Calculations on Al$_{2}$O$_{3}$/Al$_{0.25}$Ga$_{0.75}$N(0001) interface with a nearby nitrogen vacancy (6.1 Å inside Al$_{0.25}$Ga$_{0.75}$N from its N-polar (000$\bar{1}$) interface with Al$_{2}$O$_{3}$ (interface 2), bonded to 1 Al and 3 Ga) with DFT-HSE06 (remark: one site in one model; a metastable level; this method missed its lab check) yield a transition level above valence band of Al0.25Ga0.75N (+3/+2) of 0.79 eV, a transition level below conduction band of Al0.25Ga0.75N (+3/+2) of 2.93 eV, a transition level above valence band of amorphous Al2O3 (+3/+2) of 1.84 eV, a transition level below conduction band of amorphous Al2O3 (+3/+2) of 3.60 eV, a transition level above valence band of Al0.25Ga0.75N (+2/+1) of 0.59 eV and a transition level below conduction band of Al0.25Ga0.75N (+2/+1) of 3.12 eV.
With TASK, we obtain for a Ga vacancy near the interface of SiO2 on the polar faces of Al0.25Ga0.75N (5.8 Å into the Al0.25Ga0.75N from interface 1, the metal face, (0001), of Al0.25Ga0.75N against SiO2, at a site bonded to 4 N) (remark: one site in one model; a metastable level in HSE06; a broken-symmetry spin state; the same calculation in HSE06 missed its lab check) a transition level above valence band of Al0.25Ga0.75N (+1/0) of 0.26 eV.